* HfZrTaSe₆ (P3m1), Nb_Ta center, 1-in-4 replacement: r²SCAN+D3(BJ) electronic density of states near the Fermi level (within about 0.4 eV) 0.272 states/eV per atom
* TiMo₂W₃PtAl (P1): r²SCAN+SOC electronic density of states near the Fermi level (within about 0.4 eV) 0.831 states/eV per atom, formation energy referenced to the Pmm2 phases of TiMo₅PtAl and TiW₅PtAl 4.885 meV atom⁻¹
* Ti3Al2 (R-3m), neutral Ti vacancy (next to 6 Al and 8 Ti), 35-atom cell: DFT (PBEsol) electronic density of states near the Fermi level (within about 0.4 eV) 0.997 states/eV per atom, net spin magnetization integrated over the cell 0.000 μ_B, largest single-site spin moment (m_max) 0.000 μ_B
* Hf₇TiC₈ (C2/m), neutral Ti_Hf center (site 1 of 4), 32 atoms/cell: DFT (r2SCAN) electronic density of states near the Fermi level (within about 0.4 eV) 0.131 states/eV per atom
* V₆RhSi (Pm3̄), Sn_Si center, 1-in-4 replacement: rev-vdW-DF2 electronic density of states near the Fermi level (within about 0.4 eV) 1.129 states/eV per atom
* fluorite-type PtSn2 (Fm-3m), Pd substituting for Sn, 1 in 16: DFT (PBEsol) electronic density of states near the Fermi level (within about 0.4 eV) 0.375 states/eV per atom
* Ta2MoN3 (P-6m2): revTPSS electronic density of states near the Fermi level (within about 0.4 eV) 0.343 states/eV per atom
* hcp ruthenium (P6₃/mmc), Ag_Ru center, with 6.25% silver: vdW-DF-C09 electronic density of states near the Fermi level (within about 0.4 eV) 0.940 states/eV per atom
* Be17Zr2 (R-3m), neutral Zr vacancy, 38-atom cell: DFT (r2SCAN) electronic density of states near the Fermi level (within about 0.4 eV) 0.170 states/eV per atom
* V₂Pt₉Au (P4/mmm): r²SCAN+rVV10 electronic density of states near the Fermi level (within about 0.4 eV) 0.887 states/eV per atom, spin polarization near E_F 29.48 %, largest single-site spin moment (m_max) 1.357 μ_B
* La₃SnO₂ (I4/mmm), N_O center, 1-in-10 replacement: DFT (r2SCAN) electronic density of states near the Fermi level (within about 0.4 eV) 0.332 states/eV per atom
* Pt₃NiCuAl₇ (Amm2), neutral V_Al center (site 4 of 5), 24 atoms/cell: r²SCAN+rVV10 electronic density of states near the Fermi level (within about 0.4 eV) 0.403 states/eV per atom
* Mn₂Co₃NiAu₂N (Fmm2): DFT (PBEsol) electronic density of states near the Fermi level (within about 0.4 eV) 0.830 states/eV per atom, spin polarization near E_F -21.79 %, largest single-site spin moment (m_max) 2.711 μ_B, formation energy referenced to the I4/mmm phases of Mn₂Ni₄Au₂N and Mn₂Co₄Au₂N 5.757 meV atom⁻¹
* SrAu₄As₂ (P4₂/mnm), neutral V_As center, 28 atoms/cell: hybrid DFT (HSE06) electronic density of states near the Fermi level (within about 0.4 eV) 0.211 states/eV per atom
* Nb₂MoVS₈ (Pmm2), neutral Mo_Nb center (site 1 of 2), 24 atoms/cell: DFT (PBEsol) electronic density of states near the Fermi level (within about 0.4 eV) 0.429 states/eV per atom, spin polarization near E_F -9.05 %, net spin magnetization integrated over the cell 2.696 μ_B, largest single-site spin moment (m_max) 1.069 μ_B
* Ca₂ZrSnPN₃ (Pm): DFT (r2SCAN) electronic density of states near the Fermi level (within about 0.4 eV) 0.040 states/eV per atom, formation energy referenced to the P2/m phases of Ca₂ZrSnN₄ and Ca₂ZrSnP₄ 177.6 meV atom⁻¹